Computed values

compound	space group	case	theory	electron affinity χ [eV]
MgZn2O3	Imm2	(010) surface, 14.5 Å film	HSE06@PBE	4.31